First-principles data

formula & case & theory & remark & E$_{bind}$ (defect–wall, positive when attractive) [eV] & absolute value of the defect energy difference between the two domains [eV] \\
\hline
O vacancy at the 180° domain wall on (110) in polar orthorhombic (Pca2₁) HfO$_{2}$ & with the tetragonal pattern reversed and the polar layers in register, charge 0, defect at (0.25, 0.75, 0.25) of the non-polar parent's cell, 3-fold O site, one defect per 73 Å² of wall & r2SCAN+rVV10 & not checked against measurements & 0.308 & 0.002 \\
Hf substituting for Zr at the 180° domain wall on (100) in ferroelectric orthorhombic (Pca2_1) Hf$_{0.5}$Zr$_{0.5}$O$_{2}$ & with the tetragonal pattern reversed and the polar layers in register, cations ordered in planes that alternate along c, charge 0, defect at (0.5, 0, 0.5) of the non-polar parent's cell, one defect per 51 Å² of wall & r2SCAN on r2SCAN+rVV10 geometries & not checked against measurements & 0.004 & 0.001 \\
H⁺ bonded to N at the 180° (21-30) domain wall in wurtzite AlN & IDB* model, kink interval 2½ cells, step mechanism: kink motion, charge: +1, wall area per defect: 82 Å² & r2SCAN+rVV10 & not checked against measurements; the defect partly reverses its neighbours; uncorrected for its images' field, which can attract the wall & 0.550 & 0.000 \\
Ge substituting for Zr at the 180° domain wall on (010) in ferroelectric orthorhombic (Pca2_1) ZrO$_{2}$ & opposite tetragonal-mode signs in the two domains, no polar-layer offset (locally Pbca), q = 0, defect at nonpolar parent coordinates (0, 0, 0), 54 Å² of DW per defect & r2SCAN+rVV10 & not checked against measurements & -0.002 & 0.001 \\
Sc substituting for Al paired with O substituting for N at the 180° domain wall on (11-20) in wurtzite AlN & armchair wall between inversion domains, defect charge +1, coordinates (0.333, 0.667, 0) and (0.333, 0.667, -0.5) referred to the nonpolar parent cell, one complex in 107 Å² of wall & PBEsol on r2SCAN+rVV10 geometries & not checked against measurements; uncorrected for its images' field, which can attract the wall & 0.089 & 0.264 \\
wurtzite AlN with Sc replacing Al at the 180° domain wall on (21-30) & IDB* inversion boundary, one kink per 2½ unit cells, kink-migration step, biaxial strain of +4% ⊥ P, defect charge q = 0, one defect per 83 Å² of boundary & HSE06 on r2SCAN+rVV10 geometries & not checked against measurements & 0.155 & 0.000 \\
Al_Hf–V_O pair at the 180° domain wall lying in the (010) plane of the polar o-phase (Pca2₁) of Hf$_{0.5}$Zr$_{0.5}$O$_{2}$ & with the tetragonal pattern reversed and the polar layers in register, which is locally Pbca, cations ordered in planes that alternate along c, charge +1, defect at (0, 0, 0) and (0.25, -0.25, -0.25) of the non-polar parent's cell, 3-fold O site, one defect per 53 Å² of wall & HSE06 on r2SCAN+rVV10 geometries & not checked against measurements; uncorrected for its images' field, which can attract the wall & -0.004 & 0.718 \\
N vacancy at the 180° domain wall on (10-10) in wurtzite AlN & +2% in-plane (0001) biaxial strain, zigzag inversion domain wall IDB*, charge +1, wall coverage of one defect per 93 Å² & r2SCAN+rVV10 & not checked against measurements; uncorrected for its images' field, which can attract the wall & 0.189 & 0.000 \\
Zr substituting for Ti at the 180° domain wall on (110) in tetragonal PbTiO$_{3}$ & biaxially clamped to SrTiO$_{3}$ along a and b, defect charge state 0, located at (0.5, 0.5, 0.5) of the paraelectric parent cell, periodic wall area 91 Å² per defect & HSE06 on r2SCAN+rVV10 geometries & not checked against measurements & 0.105 & 0.000 \\
O in place of N at the 180° domain wall on (21-30) in wurtzite AlN & an IDB* with a kink every 2½ cells, whose step moves those kinks, charge +1, one defect per 82 Å² of wall & LDA on r2SCAN+rVV10 geometries & not checked against measurements; uncorrected for its images' field, which can attract the wall & 0.138 & 0.000 \\